Computed values

* trigonal N₂OU₂ (P3m1): r²SCAN magnetic moment 0.80 μB per atom
* hexagonal NiPdSi (P6̄2m): r²SCAN magnetic moment 0.00 μB per atom
* tetragonal Mo₂N₂W (I4/mmm): GGA-PBE magnetic moment 0.00 μB per atom
* monoclinic Br₃C₂NS₂ (P2₁/m): r2SCAN+D4 magnetic moment 0.00 μB per atom